GW (G0W0@r2SCAN) run on monoclinic KAsF₄ (space group #5), (001) plane strained biaxially by +0.75% finished: calculated band gap = 8.42 eV